Calculated properties

| compound | system | theory | remark | favored charge state at E$_{F}$ = E$_{V}$ of orthorhombic Hf$_{0.5}$Zr$_{0.5}$O$_{2}$ [e] | stable charge state with the Fermi level at the CBM of orthorhombic Hf$_{0.5}$Zr$_{0.5}$O$_{2}$ [e] |
|---|---|---|---|---|---|
| single oxygen vacancy near the interface between (100)-oriented orthorhombic Hf$_{0.5}$Zr$_{0.5}$O$_{2}$ and the amorphous SiO$_{2}$ beneath it | 0.7 Å from interface 1 on the o-Hf$_{0.5}$Zr$_{0.5}$O$_{2}$ side, site with 1 Hf and 1 Zr neighbours | HSE06 hybrid DFT | one site in one model; shallow levels aren't counted | 2 | 0.00 |